Calculated properties

* hydroxylated hexagonal La2O3(0001), with 10.0 OH per nm², Ta atom (in C8H24N4Ta; bonded to 4 N, and to 2 O of the surface) of the adsorbed product of the step O-H* + Ta(NMe2)5 → O-Ta(NMe2)4* + HNMe2, coverage 0.83 per nm²: HSE06 ΔSCF on r²SCAN+rVV10 geometries (remark: not checked against measurements; one of several forms of this termination; the surface is metastable, as it has a lower form; the product may have lower forms; a little less sure, as it converged slowly; less sure for a transition metal in a compound) core-level Ta 4f7/2 binding-energy shift relative to Ta bonded to 5 N in gaseous Ta(NMe2)5 -0.96 eV
* hydroxyl-terminated wurtzite ZnO(0001) with bridging OH at a surface density of 5.6 nm⁻², Ta atom (in Cl4Ta; bonded to 4 Cl, and to 2 O of the surface) of reacted TaCl5 (split into Cl4Ta (on O and Zn) and Cl (on Zn)), adsorbate coverage of 0.92 per nm²: HSE06 ΔSCF on r²SCAN+rVV10 geometries (remark: not checked against measurements; the slab has an unscreened polarization field; other products may be lower; less sure, as electrons probably drifted into a level that the hole pulls down; less sure for a transition metal in a compound) EB(Ta 4f7/2) − EB(Ta 4f7/2 of Ta bonded to 5 Cl in gas-phase TaCl5) -4.24 eV
* bare cubic TaN(100), distorted, surface Ta atom (bonded to 5 N, and to Cl and Mo of the adsorbate; 0.4 Å below the adsorbate-free surface's top heavy atom) beside intact adsorbed MoOCl4, coverage 0.65 per nm²: RPBE ΔSCF on r²SCAN+rVV10 geometries (remark: its lab check passed, but had no case like this; the thin slab distorts; the surface is metastable, as it has a lower form; partly dissociated, with a bond stretched by over 18%; the slab is probably too thin, so it may be 0.4 eV off; at best metastable, as a reacted form is lower) Ta 4f7/2 chemical shift referenced to the substrate's own Ta 4f7/2 line 0.08 eV
* amorphous SiO2 with 4.1 OH per nm², Ta atom (in C6H18N3Ta; bonded to 3 N, and to 2 O of the surface) of the adsorbed product of the step O-H* + O-Ta(NMe2)4* → (O)2Ta(NMe2)3* + HNMe2 (earlier: Ta(NMe2)5 binds at O-H and loses NMe2 as HNMe2), coverage 0.69 per nm²: HSE06 ΔSCF on r²SCAN+rVV10 geometries (remark: not checked against measurements; one small patch, and a learned potential made the glass; the surface is metastable, as it has a lower form; the product may have lower forms; less sure for a transition metal in a compound) core-level Ta 4f7/2 binding-energy shift relative to Ta bonded to 5 N in gaseous Ta(NMe2)5 1.19 eV